1. Fe3Ga2Si4 [Cmcm]: PET-OMat-S (machine-learned potential) lowest optical phonon at the zone centre (negative if imaginary) 103.1 cm⁻¹